The band of the skeletal bend at C bonded to C and three F (mixed with the skeletal bend at Hf bonded to seven O; skeletal bend at C bonded to C and two O; the 4th highest in wavenumber of 4 such; one mode per cell) at the reacting site after the step OH* + CF3COOH → O2CCF3* + H2O on OH-covered monoclinic HfO2(-111) (2.3 terminal OH nm⁻², 2.3 bridging OH nm⁻²) (1.3 nm² cell) was studied in rev-vdW-DF2 (remark: such values missed their lab check in r2SCAN+rVV10; the product may have lower forms), where its harmonic vibrational frequency equals 318 cm^-1.
Within r2SCAN+rVV10, the band of the antisymmetric Ge-Si stretch of Si bonded to two Cl and two Ge (one mode per cell) at the reacting site after the step SiCl2(g) → SiCl2* (at the two atoms of one dimer (bare Ge and bare Ge)) on otherwise H-covered Si(001)-2×1 (2.4 nm² cell) (remark: the product may have lower forms) is found to have a harmonic vibrational frequency of 351 cm^-1.